Computed values

| formula | space group | method | E_f [eV/atom] |
|---|---|---|---|
| La₂Rh₆P | No. 225 | r²SCAN | -0.79 |
| Sc₃Ni₂PdGa₃ | No. 189 | r²SCAN | -0.73 |